Simulation summary

[DFT-r2SCAN] InGaZnO4 (amorphous), Zn atom (bonded to 4 O; 3.93 Å from the defect) at interstitial H (charge -1; as H on metal; nearest metals Ga at 1.6 Å, Zn at 2.9 Å, Ga at 3.2 Å, In at 3.2 Å and Ga at 3.3 Å) (remark: not checked against measurements; a learned potential made the glass; usually not the lowest form at this charge; without the cell's charged background, about 0.2 eV higher per unit of positive charge; with the core hole its sign may differ): initial-state ΔBE(Zn 1s) vs. the Zn mean in the defect-free film = -0.16 eV, Zn 1s binding energy shift in the initial-state approximation, relative to the same atom without the defect = -0.04 eV